First-principles data

RPBE on rescaled rev-vdW-DF2 geometries gives atomic hydrogen occupying a subsurface interstice of the stepped Ir(211) facet (the most weakly bound atom of an adsorbed layer of 9.6 H atoms/nm² (7 per cell), with the others left on the surface, most stable site up to 2.15 Å deep) (remark: the same calculation in rev-vdW-DF2 missed its lab check on pure metals) an energy relative to H on the surface of 1.28 eV.
harmonic transition-state theory on rev-vdW-DF2 gives the elementary step SiI2CH2CHCH2* + * → CH2CHCH2* + SiI2* on Si-terminated CoSi2(111) (remark: this method missed its lab check on barriers) a log10 of the forward rate constant in s⁻¹ (200 °C) of 7.0, a log10 of the forward rate constant in s⁻¹ (300 °C) of 8.2, a log10 of the forward rate constant in s⁻¹ (400 °C) of 9.1 and a log10 of the backward rate constant in s⁻¹ (300 °C, per site at unit coverages) of 9.3.
LAK on r2SCAN geometries gives an O atom (bonded to 2 In and 2 Zn; 2.86 Å from the defect) at an O vacancy holding one H (charge -1; as H on metal; the missing O was bonded to 1 In, 1 Ga and 1 Zn; nearest metals In at 1.7 Å, In at 2.0 Å, In at 2.3 Å, Zn at 2.3 Å and Zn at 3.7 Å) in amorphous mixed oxide of indium, gallium and zinc in the atomic proportions 5:1:6 (remark: such values missed their lab check; a learned potential made the glass; the structure isn't a minimum in HSE06; metals trap two of the electrons, and in HSE06 such forms are almost never as stable as charge +1) a quadrupole coupling C_Q of ¹⁷O of 4.23 MHz.
r2SCAN on r2SCAN+rVV10 geometries gives the reaction Al-O + HCl → Al-Cl + H-O of one molecule with one Al-O bond in vitreous Al2O3 (at one 1.77 Å bond picked for a low transition state, with the attacked Al bonded to 4 O, and the leaving O to 3 Al at angles of 91° and 138° to the bond) (remark: not checked against measurements; a learned potential made the glass; other bonds change too; the search is unsure in glasses with a metal) an energy of the molecule beside the bond before it reacts (relative to the free gas and the empty glass) of 0.81 eV.
r2SCAN+rVV10 gives one H2 molecule in vitreous Ta2O5 (at one cell's lowest site, centred 2.4 Å from the nearest atom of the undisturbed glass, closest contact H to O 2.21 Å, at rest) (remark: a learned potential made the glass) a Bader charge of the molecule of 0.00 e, a bond length in the molecule of 0.743 Å, a largest displacement of an atom of the glass of 0.11 Å and a strain energy of the glass of 0.03 eV.
DFT (PBEsol) gives cubic LaRu4P12 (space group Im-3) (r2SCAN structure) a ballistic conductance per area (across the (001) plane) of 0.144 ×10¹⁵ S/m², a ballistic conductance per area (across the (110) plane) of 0.153 ×10¹⁵ S/m² and a ballistic conductance per area (across the (111) plane) of 0.158 ×10¹⁵ S/m².
rev-vdW-DF2 gives H2* + O* → OH* + H* on Mo(111) a H-H distance in the transition state (breaking bond) of 0.98 Å, a H-O distance in the transition state (forming bond) of 1.30 Å, a magnitude of the transition state's imaginary frequency (rigid slab) of 1069 cm-1, a net Bader charge on the adsorbate in the transition state of -1.08 e and a zero-point correction to the forward barrier of -0.04 eV.
PBE0-D3(BJ)//ωB97M-V gives the gas-phase reaction Pb(OiPr)4 → Pb(OH)(OiPr)3 + propene (remark: not checked against measurements) an activation enthalpy at 298 K (one step) of 237.3 kJ/mol.
transition-state theory on PBEsol with r2SCAN+rVV10's prefactor gives an individual Mo adatom on W(110) at +1.5% (tensile) in-plane biaxial strain (remark: not checked against measurements) a rate per path of hopping in the easiest direction (25 °C) of 0.016 s⁻¹, a rate per path of hopping in the easiest direction (100 °C) of 11 s⁻¹, a rate per path of hopping in the easiest direction (250 °C) of 18000 s⁻¹ and a rate per path of hopping in the easiest direction (400 °C) of 1.1e+06 s⁻¹.
r2SCAN meta-GGA gives orthorhombic Mo2C (r2SCAN structure, axes a < c < b) a mean Fermi velocity of 4.67 ×10⁵ m/s.
ωB97M-V//ωB97X-D3(BJ) gives the fragmentation of gaseous WCl4Br⁺ to WCl3Br⁺ and a neutral Cl atom (remark: not checked against measurements) a dissociation energy at 0 K of 2.06 eV.
r2SCAN-D4//ωB97X-D3(BJ) gives the reaction C4H2(g) → CHCC(g) + CH(g) (parent molecule: butadiyne) (remark: not checked against measurements) a bond dissociation energy at 0 K of 8.78 eV.
ωB97M-V//r2SCAN+rVV10 gives the etch step (*O)2SiF2 + HF(g) + HF(g) → (*O)SiF3 + *OH + HF(g) (HF breaking the Si-O back bond, with a second HF as the proton's relay; once the site has reacted with 1 HF) on amorphous SiO2 with 4.1 OH per nm² (at a site where one Si atom starts bonded to F at 1.57, F at 1.57, O at 1.61, O at 1.61 Å, 1.45 nm² cell) (remark: not checked against measurements; one patch of a glass that a learned potential made; one site of one small amorphous model; the surface is metastable, as it has a lower form) a co-adsorption energy of both molecules before reaction (negative if bound) of -1.11 eV, a reaction energy (from the separated reactants to the separated products) of -0.52 eV, a reaction energy (from the separated reactants to the separated products, at the best site found) of -0.58 eV, a reaction energy (from the separated reactants to the adsorbed products, before desorption) of -0.84 eV and a desorption energy of the gaseous product of 0.32 eV.
r2SCAN+rVV10 predicts that a surface Ru atom (bonded to O and 9 Ru, and to Ru of the adsorbate; 1.1 Å below the adsorbate-free surface's top heavy atom; one of 3 alike) beside the adsorbed product of the step Ru(EtCp)2 → Ru(EtCp)* + EtCp* on Ru(0001), with a quarter layer of O in hcp hollows (2×2) (coverage 0.99 per nm²) (remark: the product may have lower forms) has a bond length Ru-O of 1.97 Å, a shortest bond length Ru-Ru of 2.53 Å, a longest bond length Ru-Ru of 2.90 Å and a bond length Ru-Ru (to the adsorbate) of 2.98 Å.
LDA on PBEsol geometries predicts that randomly placed Ir vacancies in IrSi (space group Pnma) (6.0 per 100 lattice sites, or 12% of the Ir sites) has a density of states at the Fermi level of 0.30 states/(eV atom).
r2SCAN+rVV10//rev-vdW-DF2 gives scission of surface-bound Al(C2H5)3 into surface-bound Al(C2H5)2 and C2H5 on the Al/Sc termination of Al3Sc(111) (remark: this method puts whole depositions too far uphill) a reaction energy (each species adsorbed separately) of -0.45 eV.